When Ga3AlO6 [R3] (-1% biaxial strain in the (0001) plane) is calculated with DFT-PBE, the volume is 9.6 Å³ per atom.
When Br1 I1 Pb1 [R3m] ((0001) biaxial strain, ε = +1.2%) is calculated with rev-vdW-DF2, the out-of-plane strain normal to (0001) is -1.388 %.